Computed values

## decomposition of CH₃CCCCH₂* to CH₃CC* + CH₂C* on the (110) face of RhAl terminated by both aluminum and rhodium and carrying 15.8 Al adatoms per square nanometer, slab cell with a surface area of 1.01 nm²
optB88-vdW//rev-vdW-DF2 results
remark: not checked against measurements; the surface itself rearranges
Δ_rE for separately adsorbed species: -0.07 eV

## wurtzite AlN doped with 8.33% Y on the cation sites, (0001) layer, -1% biaxial strain, one quasi-random Al₄₄Y₄N₄₈ structure, lowest polarization-inversion path found with no constraint on the path, 48 formula units
r2SCAN+rVV10 results
remark: not checked against measurements
energy barrier for polarization reversal: 73.8 meV per formula unit

## wurtzite AlN (P6₃mc), vacancy–S complex (VN–SN), charge -1, spin 1/2, about C1 symmetry, nucleus: Al with 4 N at 1.86 to 1.90 Å, 6.07 Å from the atom with the most spin
DD-PBE0 on HSE06 geometries results
²⁷Al C_Q: -4.27 MHz
atomic spin population (Voronoi partitioning): 0.008 electrons

## Ru₂Al₃ (I4/mmm), vacancy-mediated migration of W, substitutional on the Ru site, paired with V_Ru
RPBE on r2SCAN geometries results
remark: the same calculation in r2SCAN missed its lab check; an upper bound
diffusion activation energy at constant vacancy concentration: 2.81 eV

## Si on Ga's site near the interface of Si3N4 on the polar faces of Al0.25Ga0.75N, 1.5 Å into the Al0.25Ga0.75N from interface 2, the N face, (000-1), of Al0.25Ga0.75N against Si3N4, at a site bonded to 4 N
hybrid DFT (HSE06) results
remark: one site in one model
total spin magnetisation in charge state -1: 0.00 μ_B
distance from the Si atom to its nearest bonded neighbor, N, in the -1 charge state: 1.696 Å
IAO charge of the Si atom, charge state -1: 1.43 e

## wurtzite GaN (P6₃mc), Mn–Be complex (MnGa–BeGa), charge +1, spin 1, about Cs symmetry, nucleus: Ga with 4 N at 1.93 to 2.01 Å, 3.2 Å from the atom with the most spin, mean of 2 alike
PBEsol on HSE06 geometries results
remark: the isotropic part lacks core polarization
A_iso(⁶⁹Ga): 22.3 MHz
axial hyperfine coupling constant b of ⁶⁹Ga (with A∥ = a + 2b): 2.54 MHz

## baddeleyite (ZrO₂), F–Ge complex (Fᵢ–Ge_Zr), charge 0, spin 1/2, about C1 symmetry, nucleus: O with 1 O at 2.07 Å and 3 Zr at 2.21 to 2.25 Å, part of the defect and with the most spin
PBEsol on HSE06 geometries results
remark: a lower, rearranged state exists
¹⁷O A_iso: -35.8 MHz
¹⁷O anisotropic HFCC A_aniso (A∥ = A_iso + 2A_aniso): -82.9 MHz
C_Q(¹⁷O): -7.30 MHz
atomic spin population (Voronoi partitioning): 0.534 electrons

## SiO2 on 4H-SiC(11-20), O atom (bonded to 2 Si at 1.62 to 1.65 Å with an angle of 118°; 4.5 Å from the defect's centre; 0.5 Å into the amorphous SiO2 from the interface) at an O vacancy (charge 0; 1.7 Å into the amorphous SiO2 from the interface) in a stack
HSE06 ΔSCF results
remark: atoms' shifts narrowly missed their lab check; one small model of the interface
O 1s XPS peak shift toward higher binding energy from the average position inside the amorphous SiO₂ before the defect is introduced: -0.73 eV

## freestanding HfO₂ membrane with (010) faces and 6 cation layers, derived from the antipolar orthorhombic Pbca polymorph, orientation given for a 10.0 × 5.2 × 5.0 Å bulk cell, each surface with 2 NH in place of 2 O per 50 Å²
one-shot HSE06 on r2SCAN+rVV10 orbitals and geometries results
remark: not checked against measurements; the bare film is only metastable
substitution energy relative to the clean slab, per O replaced by NH, with NH₃ as reactant and H₂O as by-product (negative if exothermic): 0.819 eV

## Si/Ti-terminated Ti₅Si₃(0001) with an adlayer of N atoms, slab cell with a surface area of 1.44 nm²
RPBE//rev-vdW-DF2 results
remark: not checked against measurements
adsorbate formation energy averaged over the layer, 2.1 nm⁻², with the chemical potential set by N₂(g): -3.49 eV
adsorbate formation energy averaged over the layer, 4.2 nm⁻², with the chemical potential set by N₂(g): -2.39 eV

## periodic bulk crystal of GaF₃ (R-3c), etch reaction GaF3(s) + N2H4(g) → GaF3(N2H4)(g)
RPBE//r2SCAN+rVV10 results
remark: only r2SCAN+rVV10 has a lab check's verdict
overall ΔE per removed atom: -0.15 eV

## MgCp2 adsorbed on W(110), with half a layer of O in threefold hollows (2×1), molecular adsorption, coverage 0.88 nm⁻²
r2SCAN+rVV10 results
remark: not checked against measurements; partly dissociated, with a bond stretched by over 18%
E_ads (negative for stable adsorption): -1.65 eV

## freestanding Hf₀.₅Zr₀.₅O₂ membrane with (100) faces and 6 cation layers, derived from the antipolar orthorhombic Pbca polymorph, Miller indices referred to a 10.0 × 5.2 × 5.1 Å cell, alternating Hf and Zr planes, 1 O each replaced by 2 Cl per surface per 27 Å² cell
r2SCAN+rVV10 results
remark: not checked against measurements
surface energy (mean of both faces, relative to the crystal and free HCl and H2O at 0 K): 1.2 J/m2
formation energy relative to bulk monoclinic P21/c and gas-phase HCl and H₂O at 0 K: 356.8 meV per cation
bulk energy of the parent phase with respect to monoclinic P21/c bulk: 21.6 meV per cation
absolute vacuum-level difference between the two surfaces: 0.00 eV

## zinc-blende ZnS(110) at 1 ML H₂S (one per top Zn), a third of it split into SH and H, O atom (bonded to Mo; accepting an H bond from S; one of 2 alike) of intact adsorbed MoO2Cl2, θ = 0.82 nm⁻²
r2SCAN ΔSCF on r2SCAN+rVV10 geometries results
remark: not checked against measurements; the surface is metastable, as it has a lower form
O 1s BE shift, initial-state part (reference: O bonded to Mo in gas-phase MoO₂Cl₂): -0.88 eV

## Si(100)-(2×1) dimer rows capped with one H per dimer atom, 6.8 H per nm² swapped for F, one impact of a neutral 25 eV Ar atom, normal incidence, aimed 0.1 Å from the highest Si atom, on a line passing 0.59 Å from an F 1.5 Å above the top and 0.10 Å from an Si at the top, slab at 0 K
DFT (r2SCAN) results
remark: not checked against measurements; one trajectory, not a mean
E(relaxed slab) + E(departed species at rest) − E(initial slab) − E(free projectile): 3.26 eV

## MgZnO2 (Pmc21) with Cl on 3.12% of the O sites (1.3×10²¹ cm⁻³), ordered alloy, periodic array of neutral dopants, site beside 2 Mg and 2 Zn, at the undoped r2SCAN lattice, site symmetry m, no spin-orbit coupling
HSE06 on r2SCAN geometries results
remark: not checked against measurements
calculated undoped host band gap: 3.844 eV